DFT results

Al1 As3 In3 P1 in Pm by HSE06+D3(BJ) => calculated band gap 0.99 eV
Ge1 O6 Si2 in C2, (001) biaxial strain, ε = -1% by DFT (PBE) => calculated band gap 4.59 eV
cubic Laves phase ZrV2, (001) biaxial strain, ε = -2.4% by r2SCAN+rVV10 => calculated band gap 0.00 eV [measured: unstrained ZrV2 (Fd-3m): band gap = 0 eV (a metal, no gap)]
Au2 In5 Sb7 in R3m, constrained to the In5Ga2Sb7 lattice by LAK => calculated band gap 0.00 eV